Computed values

- Al_Ti in an amorphous-HfO2 stack with TiN(001) electrodes on both sides, electrode plane in contact with the oxide, interface 1, first shell of 5 N + 1 O, defect coverage 8.6×10¹³ cm⁻²: r²SCAN (remark: one site in one model; only its sign was checked against measurements) change in n-type Schottky barrier height, ΔSBH_n (positive with rising EWF) -0.03 eV
- interstitial O in a stack of orthorhombic Hf0.5Zr0.5O2 between TiN(111) electrodes with 5.6 more O per nm², in the electrode, 2.6 Å from interface 1, 6.3×10¹³ cm⁻²: r²SCAN (remark: one site in one model; the oxide holds a little charge at the Fermi level; only its sign was checked against measurements) change in n-type Schottky barrier height, ΔSBH_n (positive with rising EWF) 0.03 eV
- Al on Ti's site in a stack of amorphous HfO2 between Ti3AlC(001) electrodes, in the electrode's outer plane at interface 1, at a site bonded to 4 Al + 1 C + 1 O, 7.2×10¹³ per cm²: PBEsol (remark: one site in one model; the oxide holds a little charge at the Fermi level; only its sign was checked against measurements) change in n-type Schottky barrier height, ΔSBH_n (positive with rising EWF) -0.03 eV
- C on O's site in a stack of orthorhombic Hf0.5Zr0.5O2 between W(001) electrodes with 6.0 more O per nm², electrode plane in contact with the oxide, interface 1, first shell of 1 W + 2 Zr, defect coverage 7.5×10¹³ cm⁻²: r²SCAN (remark: one site in one model; the defect moves or rebonds away from this site; only its sign was checked against measurements) change in n-type Schottky barrier height, ΔSBH_n (positive with rising EWF) -0.21 eV